monoclinic hafnium oxide (#14), Os incorporated on the Hf sublattice (Os_{Hf}), total magnetization (μB): 1 for q = -1, 0 for q = -2 by HISS + one-dimensional multiphonon theory with HSE06 coupling (remark: such values missed their lab check badly, and real capture can be far faster) → electron capture cross section by direct multiphonon emission at 300 K for the defect in charge state -1 4.5e-17 cm²
wurtzite gallium nitride, Sb incorporated on the Ga sublattice (Sb_{Ga}), total magnetization (μB): 0 for q = +2, 1 for q = +1 by r2SCAN + one-dimensional multiphonon theory with HSE06 coupling (remark: from an extrapolated curve; near or past the s-wave limit, so it only shows fast capture; such values missed their lab check badly, and real capture can be far faster) → electron capture cross section by direct multiphonon emission at 300 K for the defect in charge state +2 2.8e-12 cm²